| crystal | case | functional | remark | result |
|---|---|---|---|---|
| overlayer of C atoms on hexagonal MoSi2(10-11) (Si termination) | 1.07 nm² surface supercell | optB88-vdW//rev-vdW-DF2 | not checked against measurements; the surface itself rearranges; lies above a mixture of thinner and denser layers in rev-vdW-DF2 | mean formation energy per adsorbate (9.4 per nm², against CH4(g) and H2(g)) 2.16 eV |
| amorphous SiO2 with 4.1 F per nm² | etch step (*O)SiF3 + ClF3(g) → *OClF2 + SiF4(g) (ClF3 breaking the last Si-O back bond; once the site has reacted with 1 HF), at the Si that starts bonded to F at 1.56, F at 1.57, F at 1.57 and O at 1.61 Å, whose 1.61 Å bond breaks, 1.45 nm² cell | HSE06-D3(BJ)//r2SCAN+rVV10 | r2SCAN+rVV10 missed its lab check on barriers; a lower path may exist; one patch of a glass that a learned potential made; one site of one small amorphous model; other bonds change too; the surface is metastable, as it has a lower form | reverse barrier (from the adsorbed products) 0.71 eV |
| initially clean RuAl(110) after adsorption of 23.9 O atoms per nm² | surface unit cell of 1.00 nm² | r2SCAN+rVV10 | a rebuilt layer, which a real surface needn't reach; r2SCAN+rVV10's magnetism here may be an artefact | mean Bader charge before the modification (surface Ru bonded to 1 O of the added atoms) -1.83 e; mean Bader charge after the modification (surface Ru bonded to 1 O of the added atoms) 0.18 e; mean length of the intact back bonds to Al before the modification (surface Ru bonded to 1 O of the added atoms) 2.578 Å; mean length of the intact back bonds to Al after the modification (surface Ru bonded to 1 O of the added atoms) 2.886 Å |
| isolated neutral Cr–Br atom pair | lowest electronic state found, relative to the separated-atom limit | scalar-relativistic r2SCAN | not checked against measurements | interaction energy (0.6 Å apart) 785.3 eV; interaction energy (0.7 Å apart) 476.1 eV; interaction energy (0.8 Å apart) 294.4 eV; interaction energy (0.9 Å apart) 182.6 eV; interaction energy (1 Å apart) 115.2 eV; interaction energy (1.1 Å apart) 73.94 eV |
| amorphous InGaZnO4 (cooled at 3 K/ps) | O atom (bonded to 1 In, 1 Ga and 1 Zn; 2.99 Å from the defect) at an O vacancy holding one H (charge +1; as H on metal; the missing O was bonded to 2 In and 1 Ga; nearest metals Ga at 1.8 Å, In at 2.0 Å, In at 2.4 Å, Zn at 3.2 Å and Zn at 3.3 Å) | r2SCAN | not checked against measurements; a learned potential made the glass; without the cell's charged background, about 0.2 eV higher per unit of positive charge; with the core hole its sign may differ | initial-state O 1s binding-energy shift (relative to its element's mean in the defect-free film) 0.56 eV; initial-state O 1s binding-energy shift (relative to the same atom without the defect) 0.18 eV |
| superlattice of alternating rutile TiO2 and SiO2 layers in the (001) orientation | 1 and 1 cation planes in turn, stress-free, space group Cmmm, the ideal rutile cell's axes a ≤ b | LDA | the same calculation in PBEsol on the r2SCAN+rVV10 structure missed its lab check | optical permittivity along a 5.25; optical permittivity along b 5.25; optical permittivity along c 6.56 |
| aqueous Si-O scission with the HF/H3O⁺ pair as the etchant (Si(OH)2F-OSi(OH)3 cluster for SiO2) | extra explicit H2O: 3, etchant: 1 mol/L, preassociated, mechanism: associative | ωB97M-V/SMD//B3LYP-D4 | this method missed its lab check | gas-phase electronic part of the Gibbs energy barrier at 25 °C -75.3 kJ/mol; continuum solvation part of the Gibbs energy barrier at 25 °C 37.8 kJ/mol; zero-point part of the Gibbs energy barrier at 25 °C 16.6 kJ/mol; thermal enthalpy part of the Gibbs energy barrier at 25 °C -4.4 kJ/mol; entropic (-TΔS) part of the Gibbs energy barrier at 25 °C 64.7 kJ/mol |
| bare TiN(100) | reaction ZnEt2 → ZnEt* + Et* (ZnEt2 = diethylzinc), 1.16 nm² cell, gas at 10 Pa | transition-state theory on optB88-vdW//r2SCAN+rVV10 | r2SCAN+rVV10 missed its lab check on sticking probabilities; with estimated vibrations | log10 of the rate constant of the reaction from the adsorbed state in s⁻¹ (250 °C) 2.3 |